According to r2SCAN+rVV10, CrVO4-type VInO4 has an energy of formation of -2.31 eV/atom.

According to DFT (PBE), rock-salt LuSe in Fm-3m has an energy of formation of -1.52 eV/atom.

At the vdW-DF-cx level, Na2SnO2 in C2/m shows an energy of formation of -1.45 eV/atom.

At the optB86b-vdW level, the copper cadmium iodide CuCdI3 in R-3m shows an energy of formation of -0.39 eV/atom.

At the PBE0 level, CdHF13As2 in P21/c shows an energy of formation of -2.18 eV/atom.

At the DFT (r2SCAN) level, the Pt-Ga-Al compound Pt3Ga2Al4 in I4/mmm shows an energy of formation of -0.86 eV/atom.

According to vdW-DF3-opt2, SnGeO3 in R-3 has an energy of formation of -1.68 eV/atom.

According to DFT (r2SCAN), BaZnSiO4 in P63 has an energy of formation of -2.79 eV/atom.

At the r2SCAN+rVV10 level, the mercury aluminum telluride HgAl2Te4 in I-4 shows an energy of formation of -0.46 eV/atom.

At the r2SCAN+rVV10 level, the calcium yttrium copper chloride CaYCuCl6 in P312 shows an energy of formation of -2.20 eV/atom.

At the DFT (PBEsol) level, MgAs2O6 in C2/c shows an energy of formation of -1.63 eV/atom.

At the DFT (r2SCAN) level, the calcium aluminum oxide CaAl12O19 in P63/mmc shows an energy of formation of -3.31 eV/atom. Measurements on it find a formation enthalpy of -10700 kJ/mol (hibonite, 298 K).

According to DFT (r2SCAN), the lanthanum nickel carbide LaNiC2 in Amm2 has an energy of formation of -0.34 eV/atom.

According to DFT (r2SCAN), the Pr-Ho-Al compound PrHoAl4 in Immm has an energy of formation of -0.51 eV/atom.

At the DFT (r2SCAN) level, the sodium vanadium oxide Na3VO4 in P21/c shows an energy of formation of -2.33 eV/atom. Measurements on Na3VO4 (phase not stated) find a formation enthalpy of -420 kcal/mol (298 K).

According to r2SCAN+rVV10, TlBF6 in P21/c has an energy of formation of -2.54 eV/atom.